Fe4As4SbP3 (Cm, no. 8) by HSE (remark: doubtful: it includes the strain energy of another functional's geometry) → formation energy referenced to the P2/m phases of FeAsP and FeAsSb -4.622 meV/atom